1. wurtzite aluminum nitride (P63mc), (Ti(Al) + Y(Al)) complex, charge -1, spin 1, about Cs symmetry, nucleus: Al with 4 N at 1.89 to 1.92 Å, 2.85 Å from the atom with the most spin: DD-PBE0 on HSE06 geometries (remark: the isotropic part lacks core polarization) ²⁷Al Fermi contact coupling A_iso 2.59 MHz, b(²⁷Al) = (A_∥ − A_iso)/2 0.54 MHz
2. corundum (aluminum oxide), (C(O) + Y(Al)) complex, charge 0, spin 1, about C1 symmetry, nucleus: Al with 5 O at 1.84 to 2.02 Å and 1 C at 2.10 Å, 2.1 Å from the atom with the most spin: DFT-HSE06 (remark: the isotropic part lacks core polarization) ²⁷Al Fermi contact coupling A_iso 30.8 MHz, b(²⁷Al) = (A_∥ − A_iso)/2 5.64 MHz